Calculated properties

We ran HSE on interstitial O near the interface of amorphous ZrO2 on amorphous Al2O3 (1.5 Å into the amorphous Al2O3 from interface 1, bonded to 1 Al + 3 Zr at charge +2, bonded to 3 Al + 1 Zr at charge -2) (remark: one site in one model; a metastable level; the glass itself may hold the carrier; the defect moves or rebonds away from this site; its depth differs with its charge; this method missed its lab check; includes rebonding) and found that its vertical defect level above the valence band edge of amorphous ZrO$_2$, charge state +1 to 0 is 2.87 eV, its Franck-Condon shift in the final state of the +1 → 0 charge transition is 2.29 eV and its mass-weighted distortion ΔQ (+1/0) is 16.5 amu^½ Å.